Simulation summary

[ωB97X-D3(BJ)] gaseous Ga(NMe2)2, name: bis(dimethylamido)gallium: Hirshfeld charge on Ga = 0.35 e, stockholder (Hirshfeld) charge on each dimethylamido ligand = -0.17 e, spin population (Hirshfeld) of the gallium atom = 0.72, Hirshfeld (stockholder) spin population of each dimethylamido moiety = 0.14
[ωB97X-D3(BJ)] gaseous GaCl2(PH3)⁻, singlet, in loosely held pieces, anion of: dichloro(phosphine)gallium: Hirshfeld charge on Ga = -0.04 e, least positive chlorine partial atomic charge (Hirshfeld) = -0.46 e, maximum Hirshfeld partial charge among the Cl atoms = -0.45 e
[ωB97X-D3(BJ)] gaseous Ga(OAc)2⁺, singlet, cation of: bis(acetato)gallium: Hirshfeld charge on Ga = 0.85 e, Hirshfeld charge on each acetato ligand = 0.07 e
[ωB97X-D3(BJ)] gaseous GaMe2(CH2tBu)⁻, doublet, anion of: dimethyl(neopentyl)gallium (remark: the ion is at best metastable): Hirshfeld charge on Ga = 0.08 e, Hirshfeld charge on each CH3 ligand = -0.34 e, Hirshfeld charge on the neopentyl ligand = -0.41 e, spin population (Hirshfeld) of the gallium atom = 0.67, sum of Hirshfeld atomic spin populations within each CH3 ligand = 0.09, Hirshfeld spin population on the neopentyl ligand = 0.15
[ωB97X-D3(BJ)] gaseous GaCl2(NEtMe)⁺, doublet, cation of: dichloro(ethylmethylamido)gallium: Hirshfeld charge on Ga = 0.63 e, partial charge per Cl atom (Hirshfeld) = -0.09 e, net charge on the NEtMe moiety from Hirshfeld population analysis = 0.54 e, spin population (Hirshfeld) of the gallium atom = 0.04, Hirshfeld spin population on each Cl atom = 0.00, Hirshfeld spin population of the ethylmethylamido group = 0.96
[ωB97X-D3(BJ)] gaseous GaEt3⁻, doublet, anion of: triethylgallium (TEGa) (remark: the ion is at best metastable): Hirshfeld charge on Ga = 0.07 e, stockholder (Hirshfeld) charge on each ethyl ligand = -0.36 e, spin population (Hirshfeld) of the gallium atom = 0.69, Hirshfeld spin population on each ethyl ligand = 0.1
[ωB97X-D3(BJ)] gaseous GaH(OtBu)⁻, singlet, anion of: (tert-butoxo)hydridogallium: Hirshfeld charge on Ga = -0.20 e, partial charge (Hirshfeld) of the lone H on central Ga = -0.26 e, q_Hirshfeld(OtBu) = -0.54 e
[ωB97X-D3(BJ)] gaseous GaHEt2, name: diethylhydridogallium: Hirshfeld charge on Ga = 0.46 e, partial charge (Hirshfeld) of the lone H on central Ga = -0.15 e, stockholder (Hirshfeld) charge on each ethyl ligand = -0.15 e
[ωB97X-D3(BJ)] gaseous GaBr3(thf)⁺, doublet, cation of: tribromo(tetrahydrofuran)gallium: Hirshfeld charge on Ga = 0.45 e, least positive bromine partial atomic charge (Hirshfeld) = -0.07 e, maximum Hirshfeld partial charge among the Br atoms = 0.09 e, Hirshfeld charge on the tetrahydrofuran ligand = 0.43 e, spin population (Hirshfeld) of the gallium atom = 0.01, minimum stockholder (Hirshfeld) spin population at an individual Br atom = 0.00
[ωB97X-D3(BJ)] gaseous GaMe2(dmae)⁺, doublet, cation of: (2-dimethylaminoethoxo)dimethylgallium: Hirshfeld charge on Ga = 0.55 e, Hirshfeld charge q of the least positively charged methyl ligand = -0.02 e, most positive net charge on a single CH3 ligand from Hirshfeld population analysis = 0.21 e, Hirshfeld charge on the 2-dimethylaminoethoxo ligand = 0.26 e, spin population (Hirshfeld) of the gallium atom = 0.11, lowest spin population on any one methyl ligand from Hirshfeld analysis = 0.08
[ωB97X-D3(BJ)] gaseous GaCl3(NHMe2)⁺, doublet, in loosely held pieces, cation of: trichloro(dimethylamine)gallium: Hirshfeld charge on Ga = 0.56 e, least positive chlorine partial atomic charge (Hirshfeld) = -0.16 e, maximum Hirshfeld partial charge among the Cl atoms = -0.10 e, spin population (Hirshfeld) of the gallium atom = 0.00, minimum stockholder (Hirshfeld) spin population at an individual Cl atom = 0.00, highest Cl Hirshfeld spin population = 0.01
[ωB97X-D3(BJ)] gaseous GaCl2(PH3), name: dichloro(phosphine)gallium: Hirshfeld charge on Ga = 0.24 e, partial charge per Cl atom (Hirshfeld) = -0.27 e, phosphine ligand charge (Hirshfeld) = 0.29 e, spin population (Hirshfeld) of the gallium atom = 0.69, Hirshfeld spin population on each Cl atom = 0.11, phosphine ligand Hirshfeld spin population = 0.10
[ωB97X-D3(BJ)] gaseous GaMe(nPr), name: methyl(propyl)gallium: Hirshfeld charge on Ga = 0.29 e, total Hirshfeld charge of the methyl group = -0.16 e, Hirshfeld charge on the propyl ligand = -0.13 e, spin population (Hirshfeld) of the gallium atom = 0.73, net Hirshfeld spin population (α − β) on Me = 0.12, Hirshfeld spin population on the propyl ligand = 0.14
[ωB97X-D3(BJ)] gaseous GaEt2Cl⁻, doublet, anion of: chlorodiethylgallium: Hirshfeld charge on Ga = 0.10 e, stockholder (Hirshfeld) charge on each ethyl ligand = -0.34 e, Hirshfeld charge on Cl = -0.42 e, spin population (Hirshfeld) of the gallium atom = 0.70, Hirshfeld spin population on each ethyl ligand = 0.12, spin population (Hirshfeld) of the chlorine atom = 0.06
[ωB97X-D3(BJ)] gaseous GaMe(OMe)⁺, singlet, cation of: methoxo(methyl)gallium: Hirshfeld charge on Ga = 0.93 e, total Hirshfeld charge of the methyl group = 0.12 e, Hirshfeld charge on the methoxy ligand = -0.05 e
[ωB97X-D3(BJ)] gaseous GaH2(SMe), name: dihydrido(methanethiolato)gallium: Hirshfeld charge on Ga = 0.38 e, charge from Hirshfeld population analysis on each terminal H bound to the central Ga = -0.12 e, Hirshfeld charge on the methanethiolato ligand = -0.14 e